PBEsol+SOC gives CoCuO4 [Cmmm] (on the lattice of IrCuO4) a magnetic moment of 0.41 Bohr magnetons per atom. vdW-DF-cx gives Hf5Mn4Cu [P4/mmm] a magnetic moment of 0.31 Bohr magnetons per atom. HSE03 predicts that Bi2Mn6Ni [P-62m] (-3% biaxial strain in the (10-10) plane, other dimensions held) has a magnetic moment of 0.05 Bohr magnetons per atom. r2SCAN gives Au5Mn [Pmmn] (spins alternating (010) planes) a magnetic moment of 0.00 Bohr magnetons per atom. PBEsol predicts that MnNbSe5 [P21/m] (remark: not the ground state) has a magnetic moment of 0.51 Bohr magnetons per atom. BLYP gives Br4FeNa2 [Cmmm] (spins up-up-down) a magnetic moment of 0.19 Bohr magnetons per atom. rev-vdW-DF2 predicts that RuInF6 [R-3m] (remark: not the ground state) has a magnetic moment of 0.38 Bohr magnetons per atom. SCAN predicts that CuNi2Rh3 [P3m1] has a magnetic moment of 0.47 Bohr magnetons per atom. TASK gives Ga2MoO8Sb [Cmmm] (remark: not the ground state) a magnetic moment of 0.08 Bohr magnetons per atom. HSE06 gives CoGe2Pt2Ti [P-6m2] (at 9 GPa) a magnetic moment of 0.35 Bohr magnetons per atom. PBEsol+SOC gives CoIr2Y2 [Immm] (at 15 GPa) a magnetic moment of 0.17 Bohr magnetons per atom. LDA+SOC gives Co3CuPt4 [P4/mmm] a magnetic moment of 0.82 Bohr magnetons per atom. HSE06 predicts that CoRh2W [Ama2] has a magnetic moment of 0.42 Bohr magnetons per atom. rSCAN gives ordered MgMnS1.5Se0.5 [R3m] (remark: not the ground state) a magnetic moment of 1.25 Bohr magnetons per atom. PBEsol predicts that AlB2V2 [Cmmm] has a magnetic moment of 0.19 Bohr magnetons per atom. SCAN+rVV10 predicts that BiMnO3 [Pm-3m] has a magnetic moment of 0.76 Bohr magnetons per atom. Measurements on BiMnO3 (monoclinic perovskite, C2/c) find a saturation moment per atom of 0.72 μB. revTPSS predicts that Cs2RhCl5 [P4/mmm] has a magnetic moment of 0.04 Bohr magnetons per atom. vdW-DF-cx predicts that PtS2Te2V [P2/m] (on the lattice of NbPtS2Te2) has a magnetic moment of 0.21 Bohr magnetons per atom. LDA predicts that Cu5Fe [Cmmm] has a magnetic moment of 0.46 Bohr magnetons per atom. LDA predicts that FeH6Rb3 [Fm-3m] has a magnetic moment of 0.10 Bohr magnetons per atom. r2SCAN gives FeInY [C2/m] a magnetic moment of 0.67 Bohr magnetons per atom. WC predicts that CoPdPt4 [Pmmm] (on the lattice of PdCoNi4) has a magnetic moment of 0.33 Bohr magnetons per atom. LDA gives Br12OsS2 [C2/m] a magnetic moment of 0.13 Bohr magnetons per atom. PBEsol+U predicts that CaMn2O5 [Pmmn] has a magnetic moment of 0.00 Bohr magnetons per atom. N12 gives FeHf2Ir3 [Cmmm] (+0.75% uniaxial strain along [001]) a magnetic moment of 0.30 Bohr magnetons per atom. MVS gives InMnRh2 [P4/mmm] a magnetic moment of 1.19 Bohr magnetons per atom. r2SCAN predicts that BaSrCo4O8 [P-31m] (on the lattice of BaSrFe4O8) has a magnetic moment of 1.14 Bohr magnetons per atom. r2SCAN predicts that Fe3V [I4/mmm] (on the lattice of VPt3) (remark: doubtful) has a magnetic moment of 1.49 Bohr magnetons per atom. LDA gives NiAs-type CrS (on the lattice of TiS) a magnetic moment of 1.03 Bohr magnetons per atom. PBEsol gives alpha-MoNiO4 [C2/m] a magnetic moment of 0.33 Bohr magnetons per atom. PBEsol gives Fe3MnNiPt [Pmm2] (remark: doubtful) a magnetic moment of 0.94 Bohr magnetons per atom. TM predicts that Co3Cu3Sn2 [Pmmm] (+2% uniaxial strain along [010]) has a magnetic moment of 0.39 Bohr magnetons per atom.